Q: What does TASK give for an O vacancy with 2 N in place of 2 O beside it near the interface of amorphous HfO2 on monolayer WS2 (1.1 angstroms inside the HfO2 (amorphous) from interface 1) (remark: one site in one model; involves a charge at which two N have bonded as N2 or its anion; the defect moves or rebonds away from this site; includes a wider rearrangement of the stack; the same calculation in HSE06 missed its lab check)?
A: The thermodynamic charge transition level ε(+6/+5) relative to the valence band maximum of monolayer WS2 is 1.25 eV and the thermodynamic charge transition level ε(+5/0) relative to the valence band maximum of monolayer WS2 is 1.19 eV.